{"formula": "In3W4Se11", "sg": "P321", "xc": "HSE06", "calculated band gap [eV]": 1.52}